Computed values

When half-Heusler NiMnSb [F4̄3m] (+2.25% equibiaxial strain in (001)) is calculated with DFT-PBEsol, the net magnetic moment μ is 1.3 μB per atom. Experimentally, unstrained NiMnSb (C1b, F-43m) has a saturation moment per atom of 1.28 μB.
We ran DFT-HSE06 on cubic TiOsFeAl [F4̄3m] (+3.6% (001) biaxial strain, out-of-plane dimension fixed) and found that its net magnetic moment μ is 0.7 μB per atom.